When RuO4_ads on ruthenium (10-11) is calculated with rev-vdW-DF2 (remark: some starts fell apart, so it may be short-lived), the shortest bond from adsorbate Ru to surface Ru is 2.62 Å, the nearest-neighbour O_ads–Ru_surf distance is 1.87 Å and the length of the longest Ru-O bond within the adsorbed species is 2.35 Å.